Relaxed structures from a DFT study of Mg at the Σ7 (321)[-111] symmetric tilt grain boundary in fcc Rh

They can include metastable forms and reference structures, such as a clean host or a free molecule. Learned potentials proposed many of the starting structures, and made any amorphous part.

A slab (MgRh143, net moment 2.1 μB), relaxed in r2SCAN with the first 24 atoms held:
144
Lattice="8.7772 -4.1051 0 2.1943 8.2103 0 0 0 36.84" pbc="T T F"
Rh 3.808 -0.15 16.514
Rh 1.614 3.955 16.514
Rh 8.196 3.955 16.514
Rh 6.025 -1.67 17.04
Rh 3.83 2.435 17.04
Rh 10.413 2.435 17.04
Rh 8.342 -2.913 17.57
Rh 6.148 1.192 17.57
Rh 3.953 5.297 17.57
Rh 1.571 -0.426 17.893
Rh 8.153 -0.427 17.893
Rh 5.959 3.678 17.893
Rh 4.862 -0.426 18.942
Rh 2.667 3.678 18.942
Rh 9.25 3.678 18.942
Rh 2.856 1.192 19.265
Rh 9.439 1.192 19.265
Rh 7.245 5.297 19.265
Rh 9.316 -1.67 19.795
Rh 7.122 2.435 19.795
Rh 4.927 6.54 19.795
Rh 0.517 -0.15 20.321
Rh 7.099 -0.15 20.321
Rh 4.905 3.955 20.321
Rh 1.697 0.467 6.493
Rh 8.279 0.467 6.493
Rh 6.085 4.572 6.493
Rh 3.846 -1.025 6.952
Rh 1.652 3.08 6.952
Rh 8.235 3.08 6.952
Rh 6.037 -2.503 7.415
Rh 3.843 1.603 7.415
Rh 1.649 5.708 7.415
Rh 6.042 0.14 7.869
Rh 3.848 4.245 7.869
Rh 10.431 4.245 7.869
Rh 8.214 -1.349 8.345
Rh 6.019 2.757 8.345
Rh 3.825 6.862 8.345
Rh 1.636 1.313 8.911
Rh 8.218 1.313 8.911
Rh 6.024 5.418 8.911
Rh 3.849 -0.137 9.418
Rh 1.655 3.968 9.418
Rh 8.238 3.968 9.418
Rh 6.047 -1.598 9.922
Rh 3.853 2.508 9.922
Rh 10.436 2.508 9.922
Rh 8.237 -3.061 10.416
Rh 6.043 1.044 10.416
Rh 3.849 5.149 10.416
Rh 1.642 -0.428 10.939
Rh 8.225 -0.428 10.939
Rh 6.03 3.677 10.939
Rh 1.642 2.211 11.424
Rh 8.225 2.211 11.424
Rh 6.03 6.316 11.424
Rh 3.842 0.739 11.919
Rh 1.648 4.844 11.919
Rh 8.23 4.844 11.919
Rh 6.029 -0.746 12.454
Rh 3.834 3.359 12.454
Rh 10.417 3.359 12.454
Rh 8.234 -2.212 12.944
Rh 6.04 1.893 12.944
Rh 3.846 5.998 12.944
Rh 1.652 0.436 13.453
Rh 8.235 0.436 13.453
Rh 6.04 4.541 13.453
Rh 3.846 -1.023 13.973
Rh 1.652 3.082 13.972
Rh 8.235 3.082 13.973
Rh 6.037 -2.489 14.483
Rh 3.843 1.616 14.482
Rh 1.649 5.722 14.482
Rh 6.024 0.14 15.004
Rh 3.83 4.246 15.004
Rh 10.412 4.246 15.004
Rh 8.221 -1.333 15.466
Rh 6.026 2.772 15.466
Rh 3.832 6.878 15.466
Rh 1.653 1.333 15.987
Rh 8.236 1.332 15.987
Rh 6.041 5.438 15.988
Rh 7.139 -2.772 20.847
Rh 4.944 1.334 20.846
Rh 2.751 5.439 20.853
Rh 4.93 -1.332 21.368
Rh 2.735 2.775 21.37
Rh 9.318 2.771 21.371
Rh 2.733 0.142 21.829
Rh 9.315 0.139 21.833
Rh 7.12 4.245 21.828
Rh 0.551 1.618 22.353
Rh 7.132 1.613 22.352
Rh 4.939 5.721 22.353
Rh 7.14 -1.021 22.867
Rh 4.942 3.082 22.861
Rh 2.749 7.192 22.869
Rh 4.942 0.435 23.379
Rh 2.748 4.54 23.389
Rh 9.329 4.543 23.378
Rh 4.944 -2.216 23.884
Rh 2.744 1.894 23.891
Rh 9.331 1.895 23.881
Rh 2.742 -0.746 24.381
Rh 9.323 -0.745 24.391
Rh 7.126 3.355 24.378
Rh 0.55 0.725 24.908
Rh 7.137 0.737 24.922
Rh 4.937 4.84 24.916
Rh 7.135 -1.891 25.411
Rh 4.933 2.209 25.408
Rh 2.734 6.307 25.419
Rh 4.925 -0.432 25.887
Rh 2.733 3.679 25.916
Rh 9.326 3.673 25.89
Rh 9.341 1.029 26.45
Rh 2.748 1.054 26.418
Rh 7.147 5.148 26.407
Rh 9.341 -1.585 26.935
Rh 7.154 2.494 26.913
Rh 4.951 6.621 26.905
Rh 0.555 -0.143 27.402
Rh 7.142 -0.14 27.432
Rh 4.955 3.964 27.414
Rh 7.134 -2.763 27.921
Rh 4.922 1.302 27.916
Rh 2.742 5.404 27.942
Rh 4.91 -1.349 28.462
Rh 2.731 2.757 28.497
Rh 9.3 2.773 28.464
Rh 7.156 4.25 28.949
Rh 2.738 0.154 28.953
Mg 9.325 0.173 29.227
Rh 0.534 1.551 29.416
Rh 7.086 1.656 29.415
Rh 4.969 5.733 29.399
Rh 7.042 -1.073 29.921
Rh 4.95 3.085 29.88
Rh 2.752 7.154 29.879
Rh 4.986 0.465 30.329
Rh 9.374 4.558 30.348
Rh 2.94 4.579 30.403
